Calculated properties

## MgO in Fm-3m, wavelength: 355, thickness: 2000, diameter: 80, bias: 5, gap: G0W0, bands: semilocal
a photodiode's simulation (drift-diffusion, with G0W0's gap and AMSET on r²SCAN's bands) results
quantum efficiency η at λ = 355 nm: 0.00 %
η × f_3dB: 0.00 GHz

## Ba₃O₉Y₄ in R3, wavelength: 355, thickness: 2000, diameter: 50, bias: 3, gap: HSE06, bands: semilocal
a photodiode's simulation (drift-diffusion, with HSE06's gap and AMSET on r²SCAN's bands) results
quantum efficiency η at λ = 355 nm: 0.00 %
η × f_3dB: 0.00 GHz